Computed values

clean RuO2(110) surface with an adsorbed Ni_6 cluster by GGA-PBEsol (remark: the slab's magnetism may be an artefact; the same calculation in r2SCAN+rVV10 missed its lab check; reactions weren't searched for, so a lower one may exist) -> energy of a form that breaks surface bonds, relative to the lowest intact form -0.55 eV
Ni_4 cluster supported on a MoTe2 monolayer by r2SCAN+rVV10 (remark: this method missed its lab check; reactions weren't searched for, so a lower one may exist) -> energy of a form that breaks surface bonds, relative to the lowest intact form -0.69 eV
clean GaAs(110) surface with an adsorbed Re_4 cluster by r2SCAN+rVV10 (remark: this method missed its lab check; reactions weren't searched for, so a lower one may exist) -> energy of a form that breaks surface bonds, relative to the lowest intact form -2.29 eV